Simulation summary

Formula & Case & Theory & Remark & Result \\
\hline
a-SiO$_{2}$ functionalized with OH at 4.1 groups/nm² & C atom (bonded to 3 H and C; one of 3 alike) of intact adsorbed AlEt3, coverage = 0.69/nm2 & r2SCAN+rVV10 & one small patch, and a learned potential made the glass; the surface is metastable, as it has a lower form; at best metastable, as a reacted form is lower & smallest bonded C–H distance 1.09 angstrom; C-H bond length (max) 1.10 angstrom; bonded C–C distance 1.53 angstrom; vertical offset Δz from the highest non-H atom of the pre-adsorption surface 1.2 angstrom \\
0.25 ML O(hcp)/Ru(0001)-(2×2) & C atom (bonded to 3 H and Hf, and to Ru of the surface) of intact adsorbed HfCp2Me2, coverage = 0.99/nm2 & r2SCAN+rVV10 & at best metastable, as a reacted form is lower & smallest bonded C–H distance 1.09 angstrom; C-H bond length (max) 1.11 angstrom; bond length d(C-Hf) 2.35 angstrom; C–Ru bond length to the surface 2.15 angstrom; vertical offset Δz from the highest non-H atom of the pre-adsorption surface 1.0 angstrom \\
(-111)-oriented monoclinic HfO$_{2}$ after surface hydroxylation (2.3 × 10¹⁴ terminal and 2.3 × 10¹⁴ bridging OH groups/cm²) & C atom (in C2H6HfO2; bonded to 3 H and O; C-O 1.43 Å) of the adsorbed product of the step O-H* + O-Hf(OMe)3* → (O)2Hf(OMe)2* + MeOH (earlier: Hf(OMe)4 monomer binds at O-H and loses OMe as MeOH), coverage = 0.76/nm2 & r2SCAN+rVV10 & the product may have lower forms & smallest bonded C–H distance 1.09 angstrom; C-H bond length (max) 1.10 angstrom; vertical offset Δz from the highest non-H atom of the pre-adsorption surface 1.2 angstrom \\
Mo(110) (clean surface) & C atom (bonded to 2 H and C, and to 3 Mo of the surface) of intact adsorbed (2,4-dimethylpentadienyl)(ethylcyclopentadienyl)ruthenium, coverage = 0.89/nm2 & r2SCAN+rVV10 & partly dissociated, with a bond stretched by over 18% & smallest bonded C–H distance 1.12 angstrom; C-H bond length (max) 1.13 angstrom; bonded C–C distance 1.51 angstrom; shortest adsorbate–surface C–Mo distance 2.33 angstrom; maximum C–Mo bond distance to the substrate 2.61 angstrom; vertical offset Δz from the highest non-H atom of the pre-adsorption surface 1.8 angstrom \\